According to DFT (LDA), ZrSnS2Se2 in P3m1 (+1% uniaxial strain along [1-100]) has an energy relative to the unstrained cell of 0.856 meV/atom and a uniaxial stress, positive in tension of 1.203 GPa. According to DFT-PBEsol, SiC (silicon carbide) in P6₃/mmc has an energy of formation of 0.44 eV/atom. In the lab, SiC (phase not stated) shows a formation enthalpy of -65.3 kJ/mol, or -0.338 eV/atom (298 K). According to SevenNet-l3i5 (machine-learned potential), an ultrathin sheet of NbHfS₄ (uniaxial ε = +2.4% along the shortest lattice translation) has an energy relative to the unstrained cell of 4.052 meV/atom and a uniaxial stress, positive in tension of 1.500 N/m. According to DFT-PBE, fluorite-type strontium fluoride (+1.5% biaxial strain in (001), no Poisson relaxation) has a mean electron mass of 0.52 m_e. According to DFT-PBEsol, Zr₂PbBaO₆ in Amm2 (biaxially strained by +3% in the (001) plane) has a volume of 15.1 Å³/atom. At the r2SCAN+D3(BJ) level, PbMg in P4/mmm (remark: doubtful: it relaxed to a cell whose proportions differ from the given one's by over 8%) shows a density of states within about 0.2 eV of the Fermi level of 0.417 states/eV per atom and a mean Fermi velocity of 12.96 10⁵ m/s. According to GW (G0W0@PBE), GaN in P63/mmc has a calculated band gap of 2.13 eV. Experimentally, GaN (wurtzite, P63mc) has a band gap of 3.42 eV. At the DFT-PBE level, SnSiC₂ in P4̄m2 (+2.4% biaxial strain in (001), no Poisson relaxation) shows an energy relative to the unstrained cell of 17.12 meV/atom and a mean in-plane stress, positive in tension of 8.341 GPa.